- bare beta-Ga2O3(010), reaction GaCl3* + PEt3(g) → GaCl3(PEt3)* at a top Ga atom (originally bonded to 3 O), 1.37 nm² cell: RPBE//r²SCAN+rVV10 (remark: not checked against measurements; a state may be metastable; the surface is metastable, as it has a lower form) reaction energy for uptake of the ligand -0.17 eV
- clean NiO(100), reaction NiCl2* + CO(g) → NiCl2(CO)* at a top Ni atom (originally bonded to 5 O), 1.38 nm² cell: r²SCAN+rVV10 (remark: not checked against measurements; a state may be metastable) reaction energy for uptake of the ligand -0.83 eV
- fluorinated α-Al2O3(0001) with 10.2 F/nm², reaction Al* + F* + CH3SH(g) → Al(SCH3)* + HF(g) at a top Al atom (originally bonded to 3 F and 3 O), in a rebuilt form of the surface, 1.37 nm² cell: HSE06-D3(BJ)//r²SCAN+rVV10 (remark: not checked against measurements; the surface has many rebuilt forms, and lower ones may exist) reaction energy for uptake of the ligand -0.26 eV
- (100) face of β-ZrF4, reaction Zr(CF3COO)* + F* + CF3COOH(g) → Zr(CF3COO)2* + HF(g) at a top Zr atom (originally bonded to 6 F), 1.54 nm² cell: HSE06-D3(BJ)//r²SCAN+rVV10 (remark: not checked against measurements) reaction energy for uptake of the ligand 0.08 eV